First-principles data

Compound & Space group & System & Method & Result \\
\hline
Rh2YGe2 & #139 & (1 0 0) facet, 6.1 Å thin film & r2SCAN & avg. NN distance rNN 2.536 angstrom; slab thickness between the outermost nuclei 4.341 angstrom; minimum distance between any two atoms 2.372 angstrom \\
ZrTi4N5 & Immm & (001) surface, 22.8 Å film & r2SCAN & avg. NN distance rNN 2.094 angstrom; slab thickness between the outermost nuclei 21.34 angstrom; minimum distance between any two atoms 1.986 angstrom \\
Ga2NbSc & - & (110)-oriented film, about 8 Å thick, with hafnium in place of the outermost niobium & PBEsol & avg. NN distance rNN 2.838 angstrom; thickness between the outermost atoms 6.589 angstrom; distance from a substituted site to the nearest host atom in the film 2.820 angstrom \\
CsCNO & #62 & (1 0 0) facet, 7.8 Å thin film & PBEsol & avg. NN distance rNN 1.656 angstrom; slab thickness between the outermost nuclei 6.764 angstrom; minimum distance between any two atoms 1.199 angstrom \\
HfTi2N3 & Immm & (010) surface, 4.4 Å film & PBE & avg. NN distance rNN 2.112 angstrom; slab thickness between the outermost nuclei 2.334 angstrom; minimum distance between any two atoms 2.100 angstrom \\
GaIn4Sb5 & #119 & (1 0 0) facet, 7.0 Å thin film & r2SCAN & avg. NN distance rNN 2.784 angstrom; slab thickness between the outermost nuclei 5.184 angstrom; minimum distance between any two atoms 2.656 angstrom \\
PbAu2Ca2 & #127 & (1 0 0) facet, 4.0 Å thin film & PBEsol & avg. NN distance rNN 2.938 angstrom; slab thickness between the outermost nuclei 2.191 angstrom; minimum distance between any two atoms 2.906 angstrom \\
Si2CGe & P3m1 & (11-20) surface, 7.0 Å film & PBE & avg. NN distance rNN 2.052 angstrom; slab thickness between the outermost nuclei 6.997 angstrom; minimum distance between any two atoms 1.791 angstrom \\
AlGaO3 & #161 & (11-20) facet, 4.9 Å thin film & PBEsol & avg. NN distance rNN 1.834 angstrom; slab thickness between the outermost nuclei 4.258 angstrom; minimum distance between any two atoms 1.758 angstrom \\
AlBP2 & #12 & (1 0 0) facet, 5.9 Å thin film & PBEsol & avg. NN distance rNN 1.999 angstrom; slab thickness between the outermost nuclei 3.545 angstrom; minimum distance between any two atoms 1.878 angstrom \\
AlBNSb & R3m & (11-20) surface, 5.1 Å film & PBEsol & avg. NN distance rNN 1.764 angstrom; slab thickness between the outermost nuclei 4.241 angstrom; minimum distance between any two atoms 1.401 angstrom \\
TlYBr4 & #65 & (0 1 0) facet, 10.5 Å thin film & PBEsol & avg. NN distance rNN 2.848 angstrom; slab thickness between the outermost nuclei 9.427 angstrom; minimum distance between any two atoms 2.744 angstrom \\